Simulation summary

Compound & Space group & System & Method & Remark & Result \\
\hline
rhombohedral GeTe (germanium telluride) & No. 160 & polar rhombohedral structure, in uniaxial strain normal to (0001), lateral lattice held & r2SCAN & - & lowest normal-mode frequency of a small supercell at tensile strain ε = 13.5% (centre-of-mass translations omitted, negative for an unstable mode) 0.85 THz \\
cubic RhAl (rhodium aluminide) & No. 221 & tensile axis ∥ [110], all other σij = 0 & r2SCAN & past the first instability in r2SCAN & lowest normal-mode frequency of a small supercell at tensile strain ε = 10% (centre-of-mass translations omitted, negative for an unstable mode) 2.60 THz; lowest normal-mode frequency of a small supercell at tensile strain ε = 12.5% (centre-of-mass translations omitted, negative for an unstable mode) 2.16 THz; lowest normal-mode frequency of a small supercell at tensile strain ε = 20% (centre-of-mass translations omitted, negative for an unstable mode) -3.56 THz \\
tetragonal TiO₂ (titanium dioxide) & No. 141 & anatase, [010] shear on (001) under otherwise stress-free conditions & r2SCAN & past the first instability in r2SCAN & lowest vibrational frequency of a small supercell strained 21% in shear (rigid translations removed, imaginary shown as negative) 2.92 THz; lowest vibrational frequency of a small supercell strained 24.5% in shear (rigid translations removed, imaginary shown as negative) 1.95 THz \\